Computed values

## In2NbSbO8 (P2)
WC results
calculated lowest direct bandgap: 2.334 eV

## FePd2Rh (I-4m2)
r²SCAN results
DOS within ~0.2 eV of E_F: 0.904 states/eV per atom
Fermi-surface average of v_F: 2.939 10⁵ m/s
spin polarisation of the electronic states near the Fermi level: -42.56 %
maximum site-projected spin moment: 3.439 Bohr magnetons

## ordered In2.5Al0.5N2P (P3m1), uniaxially strained by +2% along [11-20]
AM05 results
DOS within ~0.4 eV of E_F: 0.089 states/eV per atom

## SrAu2GeTe4 (I222)
SevenNet-l3i5 (machine-learned potential) results
remark: doubtful: it relaxed to a cell whose proportions differ from the given one's by over 8%
heat of formation: -0.5 eV atom⁻¹

## ZnSiO3 (Ibam), +2% uniaxial strain along [001], other dimensions held
r2SCAN+D3(BJ) results
frequency of the lowest Γ-point optical mode (negative values denote imaginary frequencies): 26.19 1/cm
mean electronic dielectric constant ε_∞: 2.587
polarization-averaged long-wavelength refractive index: 1.608
lab value: unstrained ZnSiO3 (amorphous): refractive index 1.65 (at 589 nm)

## Ag2F3 (R-3c), initial space group R-3
HSE results
remark: doubtful: it includes the strain energy of another functional's geometry
heat of formation: -1.0 eV atom⁻¹

## C9H4ClN3S2 (P2_1/c)
rVV10 results
heat of formation: 0.0 eV atom⁻¹

## InCuO (R-3m)
HSE results
calculated VBM–CBM gap: 0.0 eV